{"formula": "WPt₂Ni", "sg": "Pmmm, orthorhombic", "xc": "PET-OMat-S (machine-learned potential)", "G_VRH [GPa]": 107.9, "Young's modulus E in the Hill approximation [GPa]": 282.9, "Poisson's ratio (Voigt–Reuss–Hill average)": 0.311, "polycrystalline P-wave velocity [km/s]": 4.651, "polycrystalline transverse sound velocity [km/s]": 2.435, "Debye temperature from elastic wave velocities [K]": 333.1}
{"formula": "Na₆Al₂As₃P", "sg": "Cm, monoclinic", "xc": "PET-OMAD-S+D3(BJ) (machine-learned potential)", "remark": "doubtful: it relaxed to a cell whose proportions differ from the given one's by over 8%", "G_VRH [GPa]": 16.09, "Young's modulus E in the Hill approximation [GPa]": 40.46, "maximum phonon frequency at Γ (simulation cell) [cm-1]": 389.6, "formation energy referenced to the Ibam phases of Na₃AlAs₂ and Na₃AlP₂ [meV/atom]": 0.603, "Poisson's ratio (Voigt–Reuss–Hill average)": 0.257, "polycrystalline P-wave velocity [km/s]": 4.126}
{"formula": "Ca2Al3InO8", "sg": "Pm", "xc": "HSE", "G_VRH [GPa]": 76.16, "Young's modulus E in the Hill approximation [GPa]": 195.5, "maximum phonon frequency at Γ (simulation cell) [cm-1]": 751.7, "formation energy referenced to the P21/m phases of CaAl₂O₄ and CaIn₂O₄ [meV/atom]": 50.5, "Poisson's ratio (Voigt–Reuss–Hill average)": 0.284, "polycrystalline P-wave velocity [km/s]": 7.687}
{"formula": "BaSrMg3O5", "sg": "Imm2", "xc": "rigid-ion Morse (force field)", "G_VRH [GPa]": 37.68, "Young's modulus E in the Hill approximation [GPa]": 100.1, "maximum phonon frequency at Γ (simulation cell) [cm-1]": 629.0, "Poisson's ratio (Voigt–Reuss–Hill average)": 0.328, "polycrystalline P-wave velocity [km/s]": 5.690, "polycrystalline transverse sound velocity [km/s]": 2.877}